Crystal & System & Method & Remark & Result \\
\hline
antipolar orthorhombic (Pbca) ZrO2 with Y on 6.25% of the cation sites and compensating vacancies on 1.56% of the O sites & clamped to the polar phase's (111) plane at +2% biaxial strain, in its own lowest orientation, one quasi-random Zr30Y2O63 cell & r²SCAN+rVV10 & - & effective coordination number of Y 6.4; mean bond length of Y 2.280 Å; effective coordination number of Zr 6.7; mean bond length of Zr 2.159 Å; effective coordination number of O 3.4; mean bond length of O 2.163 Å \\
t-phase HfO$_{2}$ (P42/nmc) with 12.5% Y (cation-site basis) and 3.12% compensating O vacancies (O-site basis) & epitaxially strained to the (111) plane of the polar phase at +2% biaxial strain, in its own lowest-energy orientation, single Hf$_{28}$Y$_{4}$O$_{62}$ SQS & r²SCAN+rVV10 & the tetragonal cell is distorted, and is tetragonal only on average & effective coordination number of Y 7.7; mean bond length of Y 2.354 Å; effective coordination number of Hf 6.5; mean bond length of Hf 2.136 Å; effective coordination number of O 3.4; mean bond length of O 2.157 Å \\
monoclinic (P21/c) ZrO2 with Y on 12.5% of the cation sites and compensating vacancies on 3.12% of the O sites & stress-free, one quasi-random Zr28Y4O62 cell & r²SCAN+rVV10 & - & effective coordination number of Y 6.6; mean bond length of Y 2.277 Å; effective coordination number of Zr 6.5; mean bond length of Zr 2.136 Å; effective coordination number of O 3.4; mean bond length of O 2.148 Å \\
monoclinic (P21/c) ZrO2 with Y on 6.25% of the cation sites, Ti on 3.12% of the cation sites and compensating vacancies on 1.56% of the O sites & stress-free, one quasi-random Zr29Y2TiO63 cell & r²SCAN+rVV10 & - & effective coordination number of Y 6.7; mean bond length of Y 2.261 Å; effective coordination number of Zr 6.6; mean bond length of Zr 2.140 Å; effective coordination number of Ti 5.3; mean bond length of Ti 1.967 Å \\
tetragonal P42/nmc phase of Hf$_{0.5}$Zr$_{0.5}$O$_{2}$ with Y (6.25% of cation sites) and Ge (3.12% of cation sites), charge-balanced by vacancies on 1.56% of the O sublattice & cell and ions relaxed to zero stress, single Zr$_{15}$Hf$_{14}$Y$_{2}$GeO$_{63}$ SQS cell & r²SCAN+rVV10 & - & effective coordination number of Y 7.8; mean bond length of Y 2.318 Å; effective coordination number of Hf 6.8; mean bond length of Hf 2.148 Å; effective coordination number of Zr 6.6; mean bond length of Zr 2.144 Å \\
yttrium-doped HfO$_{2}$ in the polar Pca2_1 phase, Y on 6.25% of cation sites with compensating V_O on 1.56% of O sites & (001) epitaxial film, +1% biaxial strain, alloy modeled by one Hf$_{30}$Y$_{2}$O$_{63}$ SQS & r²SCAN+rVV10 & - & effective coordination number of Y 6.3; mean bond length of Y 2.264 Å; effective coordination number of Hf 6.6; mean bond length of Hf 2.136 Å; effective coordination number of O 3.4; mean bond length of O 2.140 Å \\
t-phase HfO$_{2}$ (P42/nmc) with 6.25% Y (cation-site basis) and 1.56% compensating O vacancies (O-site basis) & cell and ions relaxed to zero stress, single Hf$_{30}$Y$_{2}$O$_{63}$ SQS cell & r²SCAN+rVV10 & - & effective coordination number of Y 7.7; mean bond length of Y 2.312 Å; effective coordination number of Hf 6.7; mean bond length of Hf 2.142 Å; effective coordination number of O 3.4; mean bond length of O 2.151 Å \\
Y-doped rutile TiO$_{2}$ with 2 Y replacing Ti and 1 O vacancy per 8 formula units & Imm2 configuration, lowest in energy of those found, (001) film with biaxial strain η = -2% & r²SCAN+rVV10 & not checked against measurements & effective coordination number of Y 6; largest displacement of Y from its ideal site 0.12 Å; largest displacement of O from its ideal site 0.27 Å \\